First-principles data

gas-phase reaction InCl(OiPr)2 → In(OiPr)2 + Cl by ωB97M(2)//PBE0-D3(BJ) (remark: not checked against measurements) → bond dissociation enthalpy at 298 K 375.8 kJ/mol
gas-phase reaction Ti(NCO)(NMe2)3 → Ti(NMe2)3 + NCO by r2SCAN-D4//PBE0-D3(BJ) (remark: not checked against measurements) → bond dissociation enthalpy at 298 K 487.2 kJ/mol
gas-phase reaction TiCl4(C2H4) → TiCl4 + C2H4 by CCSD(T)//PBE0-D3(BJ) (remark: not checked against measurements; a ligand is only loosely held) → bond dissociation enthalpy at 298 K 6.2 kJ/mol
gas-phase reaction Cu(acac)(NCMe) → Cu(acac) + MeCN, NCMe: acetonitrile, acac: acetylacetonato by r2SCAN-D4//PBE0-D3(BJ) (remark: this method missed its lab check) → bond dissociation enthalpy at 298 K 144.1 kJ/mol